Calculated properties

scalar-relativistic MP2 predicts that a pair of neutral Ba and Ir atoms in vacuum (lowest-lying state found, classical elastic scattering, repulsive part of the interaction, vs. relative kinetic energy) (remark: not checked against measurements; far from CCSD(T), as second order isn't enough) has a diffusion cross-section Q⁽¹⁾ at E = 100 eV of 5.55 Å² and a diffusion cross-section Q⁽¹⁾ at E = 300 eV of 3.80 Å².

scalar-relativistic CCSD(T) gives an isolated pair of neutral Cr and Ir atoms (lowest electronic state found, classical scattering by the repulsive part of the potential, by centre-of-mass energy) (remark: not checked against measurements) a diffusion cross-section Q⁽¹⁾ at E = 100 eV of 3.99 Å², a diffusion cross-section Q⁽¹⁾ at E = 300 eV of 2.65 Å², a diffusion cross-section Q⁽¹⁾ at E = 1000 eV of 1.55 Å² and a diffusion cross-section Q⁽¹⁾ at E = 3000 eV of 0.852 Å².

scalar-relativistic CCSD(T) gives a pair of neutral Cl and Lu atoms in vacuum (lowest-lying state found, classical elastic scattering, repulsive part of the interaction, vs. relative kinetic energy) (remark: not checked against measurements; less sure, as one determinant describes the pair poorly) a diffusion cross-section Q⁽¹⁾ at E = 100 eV of 4.15 Å², a diffusion cross-section Q⁽¹⁾ at E = 300 eV of 2.52 Å² and a diffusion cross-section Q⁽¹⁾ at E = 1000 eV of 1.33 Å².

scalar-relativistic r2SCAN predicts that a pair of neutral Se and Ag atoms in vacuum (lowest-lying state found, classical elastic scattering, repulsive part of the interaction, vs. relative kinetic energy) (remark: not checked against measurements) has a diffusion cross-section Q⁽¹⁾ at E = 100 eV of 4.50 Å², a diffusion cross-section Q⁽¹⁾ at E = 300 eV of 2.94 Å², a diffusion cross-section Q⁽¹⁾ at E = 1000 eV of 1.64 Å² and a diffusion cross-section Q⁽¹⁾ at E = 3000 eV of 0.857 Å².

scalar-relativistic MP2 gives a pair of neutral Ni and Ge atoms in vacuum (lowest-lying state found, classical elastic scattering, repulsive part of the interaction, vs. relative kinetic energy) (remark: not checked against measurements; less sure, as one determinant describes the pair poorly; far from CCSD(T), as second order isn't enough) a diffusion cross-section Q⁽¹⁾ at E = 100 eV of 3.53 Å² and a diffusion cross-section Q⁽¹⁾ at E = 300 eV of 2.28 Å².

scalar-relativistic Hartree-Fock gives a pair of neutral W and Pb atoms in vacuum (lowest-lying state found, classical elastic scattering, repulsive part of the interaction, vs. relative kinetic energy) (remark: not checked against measurements) a diffusion cross-section Q⁽¹⁾ at E = 100 eV of 6.16 Å², a diffusion cross-section Q⁽¹⁾ at E = 300 eV of 3.96 Å², a diffusion cross-section Q⁽¹⁾ at E = 1000 eV of 2.31 Å² and a diffusion cross-section Q⁽¹⁾ at E = 3000 eV of 1.34 Å².

scalar-relativistic ωB97M-V gives a pair of neutral P and Ti atoms in vacuum (lowest-lying state found, classical elastic scattering, repulsive part of the interaction, vs. relative kinetic energy) (remark: not checked against measurements) a diffusion cross-section Q⁽¹⁾ at E = 100 eV of 3.17 Å², a diffusion cross-section Q⁽¹⁾ at E = 300 eV of 1.88 Å², a diffusion cross-section Q⁽¹⁾ at E = 1000 eV of 0.850 Å² and a diffusion cross-section Q⁽¹⁾ at E = 3000 eV of 0.376 Å².

scalar-relativistic MP2 predicts that a pair of neutral Cd and Pt atoms in vacuum (lowest-lying state found, classical elastic scattering, repulsive part of the interaction, vs. relative kinetic energy) (remark: not checked against measurements; less sure, as one determinant describes the pair poorly) has a diffusion cross-section Q⁽¹⁾ at E = 100 eV of 5.56 Å² and a diffusion cross-section Q⁽¹⁾ at E = 300 eV of 3.66 Å².